First-principles data

DFT (PBEsol) run on WMo3N4 (P2/m), +0.5% [010] uniaxial strain finished: d_max from W to its first coordination shell = 2.157 Å, mean transverse strain ε_trans = -0.126 %
rVV10 run on WMo3Se4Te4 (Imm2) finished: d_max from W to its first coordination shell = 2.768 Å
r2SCAN meta-GGA run on WMoO6 (P2_1), under biaxial strain of -3% in the (001) plane finished: d_max from W to its first coordination shell = 2.193 Å
PBE+D3(BJ) run on TiWMo2Se6Te2 (Cm), under biaxial strain of +1% in the (100) plane finished: d_max from W to its first coordination shell = 2.735 Å, strain perpendicular to the (100) plane = -0.456 %
DFT (PBEsol) run on WRe (Cmmm), under biaxial strain of +1% in the (100) plane finished: d_max from W to its first coordination shell = 2.718 Å, strain perpendicular to the (100) plane = -1.115 %
DFT (PBE) run on WTiO4 (Cmmm), under biaxial strain of +2% in the (010) plane finished: d_max from W to its first coordination shell = 2.037 Å, strain perpendicular to the (010) plane = -0.854 %
r2SCAN meta-GGA run on WP2 (C2/m), -1.2% [001] uniaxial strain finished: d_max from W to its first coordination shell = 3.203 Å, mean transverse strain ε_trans = 0.394 %
PBE+D3(BJ) run on NbWSn2S8 (Cm), +2% uniaxial strain along [100] finished: d_max from W to its first coordination shell = 2.439 Å, mean transverse strain ε_trans = -0.388 %
DFT (PBE) run on Ta2WGe6 (C222), -3% [100] uniaxial strain finished: d_max from W to its first coordination shell = 2.932 Å, mean transverse strain ε_trans = 0.633 %
DFT (PBE) run on Ta3W2Ru5 (P2/m), under an applied pressure of 16 GPa finished: d_max from W to its first coordination shell = 2.943 Å, volumetric strain = -5.200 %
PBE+D3(BJ) run on W3VS8 (Imm2), +0.5% [100] uniaxial strain finished: d_max from W to its first coordination shell = 2.409 Å, mean transverse strain ε_trans = -0.082 %
DFT (PBEsol) run on W2MoSi6 (C222), under biaxial strain of +2% in the (001) plane finished: d_max from W to its first coordination shell = 2.716 Å, strain perpendicular to the (001) plane = -1.224 %
DFT (PBEsol) run on TaWMo2N2 (P21/m), +1.5% uniaxial strain along [100] finished: d_max from W to its first coordination shell = 2.209 Å, mean transverse strain ε_trans = -0.473 %
PBE+D3(BJ) run on WMo3Se8 (Pmm2) finished: d_max from W to its first coordination shell = 2.532 Å
DFT (PBEsol) run on W6Mo (Fmmm), -1% biaxial strain in the (010) plane finished: d_max from W to its first coordination shell = 2.737 Å, strain perpendicular to the (010) plane = 0.851 %
DFT (PBEsol) run on WMoN2 (Pmm2) finished: d_max from W to its first coordination shell = 2.174 Å